First-principles data

At the r2SCAN level, V$_2$Nb$_3$N$_5$ [Cm] shows a DOS within ~0.4 eV of E$_F$ of 0.178 states/eV per atom.

At the PBEsol level, Hf$_{\mathrm{i}}^{0}$ in Ta$_2$Hf$_2$C$_3$ [R3m] (28-atom cell) (remark: doubtful: the average over energy may be far from the value at the Fermi level itself, and can even change the other way) shows a DOS within ~0.4 eV of E$_F$ of 0.433 states/eV per atom.

At the SCAN level, S$_{\mathrm{Se}}$ in Pd$_4$LaSe$_2$ [P4$_2$/mnm] (1 in 8) shows a DOS within ~0.4 eV of E$_F$ of 0.467 states/eV per atom.

At the r2SCAN+SOC level, W$_{\mathrm{Ta}}$ (site 3 of 3) in V$_2$Ta$_5$C$_7$ [R$\bar{3}$m] (20% W) shows a DOS within ~0.4 eV of E$_F$ of 0.414 states/eV per atom.

According to HSE03, Ni$_{\mathrm{Hf}}$ (4-fold site) in Hf$_3$Ge$_2$ [P4/mbm] (1 in 18) has a DOS within ~0.4 eV of E$_F$ of 0.510 states/eV per atom.

According to r2SCAN, TiWRu3Co3 [P-4m2] has a DOS within ~0.4 eV of E$_F$ of 1.023 states/eV per atom.

At the r2SCAN level, a neutral Mo-on-Ir antisite (next to 12 Ir) in MoIr7 [Fm-3m] (32-atom cell) shows a DOS within ~0.4 eV of E$_F$ of 0.779 states/eV per atom.

At the LDA level, HfNi2Si2 [I4/mmm] shows a DOS within ~0.4 eV of E$_F$ of 0.563 states/eV per atom.

At the PBEsol level, Y6RhZn [C2/m] shows a DOS within ~0.4 eV of E$_F$ of 1.219 states/eV per atom.

At the PBEsol level, B$_{\mathrm{C}}$ (next to 2 Nb and 4 Zr) in NbZr$_3$C$_4$ [Cmmm] (4.17% B) shows a DOS within ~0.4 eV of E$_F$ of 0.234 states/eV per atom.

According to LDA, Mo$_6$Nb$_5$Ti [Immm] has a DOS within ~0.4 eV of E$_F$ of 0.879 states/eV per atom.

At the HSE06 level, MoW$_3$Nb$_3$ [Cm] shows a DOS within ~0.4 eV of E$_F$ of 0.521 states/eV per atom.

According to PBEsol, Zr$_{\mathrm{Co}}$ in hcp Co [P6$_3$/mmc] (1 in 36) has a DOS within ~0.4 eV of E$_F$ of 1.000 states/eV per atom, a spin polarisation near the Fermi level of -48.27 % and a highest spin magnetic moment among all atomic sites of 1.684 μB.

According to SG4, Sr6AgPt [R-3] has a DOS within ~0.4 eV of E$_F$ of 0.772 states/eV per atom.

At the PBEsol level, Rh$_{\mathrm{Ir}}^{0}$ in Rh$_5$Ir$_4$ [I4/mmm] (27-atom cell) shows a DOS within ~0.4 eV of E$_F$ of 1.131 states/eV per atom.

According to PBEsol, In$_{\mathrm{Rh}}$ in RhCoCa$_3$O$_6$ [R$\bar{3}$c] (1 in 4) (remark: doubtful: the run may have ended in a false, metastable or unconverged electronic or spin state) has a DOS within ~0.4 eV of E$_F$ of 0.411 states/eV per atom and a spin polarisation near the Fermi level of -64.77 %.

At the LDA level, Ti$_{\mathrm{Fe}}$ (12-fold site) in epsilon-Al$_8$Fe$_5$ (1 in 10) shows a DOS within ~0.4 eV of E$_F$ of 0.671 states/eV per atom, a spin polarisation near the Fermi level of -39.41 %, a net spin magnetic moment per cell of 9.994 μB and a highest spin magnetic moment among all atomic sites of 1.570 μB.

At the HISS level, ZrCoSi3 [Cmmm] shows a DOS within ~0.4 eV of E$_F$ of 0.218 states/eV per atom.

At the HSE06 level, V$_{\mathrm{Al}}^{0}$ (site 1 of 3) in Al$_3$Ru$_4$Mo [P4/mmm] (32-atom cell) shows a DOS within ~0.4 eV of E$_F$ of 0.364 states/eV per atom.

According to r2SCAN, Al substituting for Co in B2 CoFe [Pm-3m] (1 in 16) has a DOS within ~0.4 eV of E$_F$ of 0.511 states/eV per atom, a spin polarisation near the Fermi level of -48.73 %, a net spin magnetic moment per cell of 73.32 μB and a highest spin magnetic moment among all atomic sites of 2.972 μB.

According to LDA, Mg$_{\mathrm{i}}^{0}$ in In$_8$Mg$_4$Ba [C2/m] (26-atom cell) (remark: doubtful) has a DOS within ~0.4 eV of E$_F$ of 0.384 states/eV per atom.

According to r2SCAN+SOC, Ca$_{\mathrm{Y}}$ (site 2 of 3) in ZnY$_5$Mg$_4$ [P4/mmm] (20% Ca) has a DOS within ~0.4 eV of E$_F$ of 0.878 states/eV per atom.

According to r2SCAN+rVV10, V$_{\mathrm{Ni}}^{0}$ (site 2 of 4) in Ni$_9$Ti$_2$Sb [P4/mmm] (48-atom cell) has a DOS within ~0.4 eV of E$_F$ of 0.483 states/eV per atom.

According to r2SCAN, Ta$_{\mathrm{Ge}}$ in full-Heusler Co$_2$MnGe (12.5% Ta) has a DOS within ~0.4 eV of E$_F$ of 0.361 states/eV per atom, a spin polarisation near the Fermi level of 58.56 %, a net spin magnetic moment per cell of 41.01 μB and a highest spin magnetic moment among all atomic sites of 3.376 μB.

According to r2SCAN, N$_{\mathrm{O}}$ (next to 2 In and 1 Ir) in InIrO$_4$ [P2$_1$/c] (1 in 16) has a DOS within ~0.4 eV of E$_F$ of 0.494 states/eV per atom.

At the r2SCAN+D3(BJ) level, Ir3Rh2Cu2 [Imm2] shows a DOS within ~0.4 eV of E$_F$ of 1.016 states/eV per atom.

According to HSE06, ZnPd$_2$CoSc$_4$ [R$\bar{3}$m] has a DOS within ~0.4 eV of E$_F$ of 0.456 states/eV per atom.

According to r2SCAN, Hf$_{\mathrm{Ca}}$ (11-fold site) in CuCa$_2$Ge$_2$ [C2/m] (1 in 12) has a DOS within ~0.4 eV of E$_F$ of 0.258 states/eV per atom.

At the vdW-DF-cx level, AlGaAg$_6$ [P4/mmm] shows a DOS within ~0.4 eV of E$_F$ of 0.292 states/eV per atom.

According to r2SCAN+D3(BJ), PtCu$_3$La$_2$Ge$_4$ [P$\bar{4}$m2] has a DOS within ~0.4 eV of E$_F$ of 0.398 states/eV per atom.

According to sX-LDA, Zn$_4$LaMg$_8$ [C2/m] has a DOS within ~0.4 eV of E$_F$ of 0.325 states/eV per atom.

At the HSE06 level, Sr3FeSn2O9 [P-3m1] shows a DOS within ~0.4 eV of E$_F$ of 0.074 states/eV per atom, a spin polarisation near the Fermi level of 99.88 % and a highest spin magnetic moment among all atomic sites of 3.714 μB.